DFT results

[r2SCAN+U] RhCoCa3O6 in C2/c: density = 4.81 g/cm³, energy above competing phases = 20 meV/atom
[r2SCAN+rVV10] indium(III) chloride (InCl3) in R-3c: net moment = 0.00 μB/atom
[r2SCAN+rVV10] MoZrI7 in Cm: energy of formation = -0.72 eV/atom
[DFT (r2SCAN)] potassium alanate (KAlH4) in P3221: net moment = 0.00 μB/atom
[DFT (r2SCAN)] AlCuMn in I4mm: volume = 13.5 Å³/atom
[hybrid DFT (HSE06)] MgY2GeO6 in R3: calculated band gap = 6.52 eV
[DFT-PBE] TiNi2Al4Si3 in I4/mmm: density = 4.10 g/cm³, energy above competing phases = 111 meV/atom, cohesive energy = 4.59 eV/atom, states at Fermi level = 0.49 per eV per atom
[DFT-PBE] ZnCs4P2 in R-3m: calculated band gap = 0.80 eV
[DFT (r2SCAN)] Li2WO4 in I-42d: net moment = 0.00 μB/atom
[DFT-PBE] CaUO4 in R-3m: volume = 13.0 Å³/atom
[r2SCAN+rVV10] CaEuN in R3m: density = 4.75 g/cm³, energy above competing phases = 10 meV/atom, cohesive energy = 4.08 eV/atom, states at Fermi level = 0.98 per eV per atom
[r2SCAN+U] Fe7O9F3 in R3: net moment = 0.26 μB/atom